DFT results

At the LDA level, cubic NiSbS(001) in P2_13 (11.7 Å film) shows an E_vac − EF of 4.8 eV.
At the LDA level, a substitutional sodium impurity at the antimony site (Na_Sb) in permingeatite (Cu3SbSe4) (1 in 4) shows a DOS near EF (about ±0.4 eV) of 0.529 states/eV per atom.